Computed values

Calculations on Pt₈Sc (I4/mmm, tetragonal) with r2SCAN meta-GGA yield a wavelength (dip in reflectance) of 420 nm and a reflectance (dip in reflectance) of 54 %.
Calculations on AlW₂TiC₂ (P6₃/mmc, hexagonal) with r2SCAN meta-GGA yield a resistivity times mean free path along worst axis of 28.6 ×10⁻¹⁶ Ω m².
With r2SCAN meta-GGA, we obtain for In₂Ag₂Mg (Pmmn, orthorhombic) an interband ε2 (0.5 eV) of 39, an interband ε2 (0.75 eV) of 30, an interband ε2 (1 eV) of 23, an interband ε2 (1.25 eV) of 22, an interband ε2 (1.5 eV) of 24 and an interband ε2 (2 eV) of 24.
With r2SCAN+rVV10, we obtain for Hg₂CeKBr₈ (P-1, triclinic) a volume of 34.5 Å³ per atom.